According to r2SCAN, Ca8Rh2Ge (space group No. 8) has a Ca 3d PDOS at EF (states/eV/Ca atom) of 0.47, a Rh 4d PDOS at EF (states/eV/Rh atom) of 0.19, a Ge 4s PDOS at EF (states/eV/Ge atom) of 0.019 and a Ge 4p PDOS at EF (states/eV/Ge atom) of 0.64.
According to r2SCAN, SrMg11Pt (space group No. 12) has a Sr 4d PDOS at EF (states/eV/Sr atom) of 1.56 and a Pt 5d PDOS at EF (states/eV/Pt atom) of 0.24.
At the r2SCAN level, FeNiPt2 (space group No. 139) shows a Fe 3d PDOS at EF (states/eV/Fe atom) of 0.54, a Ni 3d PDOS at EF (states/eV/Ni atom) of 1.69 and a Pt 5d PDOS at EF (states/eV/Pt atom) of 0.40.
According to r2SCAN, HfTaCu2Si4 (space group No. 99) has a Hf 5d PDOS at EF (states/eV/Hf atom) of 0.31, a Ta 5d PDOS at EF (states/eV/Ta atom) of 0.31, a Cu 3d PDOS at EF (states/eV/Cu atom) of 0.041 and a Si 3p PDOS at EF (states/eV/Si atom) of 0.10.
According to r²SCAN+rVV10, IrVTe4 (space group Pmn21) has an Ir 5d PDOS at EF (states/eV/Ir atom) of 0.12, a V 3d PDOS at EF (states/eV/V atom) of 0.64, a Te 5s PDOS at EF (states/eV/Te atom) of 0.007 and a Te 5p PDOS at EF (states/eV/Te atom) of 0.24.
According to r2SCAN, AuSn4SeS2 (space group No. 10) has an Au 5d PDOS at EF (states/eV/Au atom) of 0.035, a Sn 5s PDOS at EF (states/eV/Sn atom) of 0.047, a Sn 5p PDOS at EF (states/eV/Sn atom) of 0.36, a Se 4p PDOS at EF (states/eV/Se atom) of 0.096 and a S 3p PDOS at EF (states/eV/S atom) of 0.15.
At the r2SCAN level, NiCuSi (space group No. 11) shows a Ni 3d PDOS at EF (states/eV/Ni atom) of 0.42, a Cu 3d PDOS at EF (states/eV/Cu atom) of 0.12 and a Si 3p PDOS at EF (states/eV/Si atom) of 0.37.
According to r2SCAN, Y6CSe3S2 (space group No. 12) has an Y 4d PDOS at EF (states/eV/Y atom) of 0.56, a C 2p PDOS at EF (states/eV/C atom) of 0.070, a Se 4p PDOS at EF (states/eV/Se atom) of 0.069 and a S 3p PDOS at EF (states/eV/S atom) of 0.046.